compound	space group	functional	result	measured
ThVO$_{4}$Br	C2/m	r2SCAN	V NQCC (absolute value) 6.72 MHz; highest ν$_{NQR}$(V) 1.44 MHz; main component V$_{zz}$ of the EFG tensor at Br 9.88 ×10²¹ V/m²; (V$_{xx}$ − V$_{yy}$)/V$_{zz}$ at the Br site 0.43; Br NQCC (absolute value) 73.8 MHz; highest ν$_{NQR}$(Br) 38.0 MHz	-
Re$_{4}$Si$_{7}$	Cm	HSE06	calculated minimum direct band gap 0.76 eV; calculated E$_{g}$ (with SOC) 0.41 eV; calculated spin-orbit-corrected direct band-gap energy 0.71 eV	ReSi1.75 (alloy): band gap 0.16 eV (single crystal, thermal gap from resistivity slope above 300 K, current along a, intrinsic resistivity); ReSi1.75 (alloy, triclinic, P1): smallest direct gap 0.36 eV (298 K, optical measurements)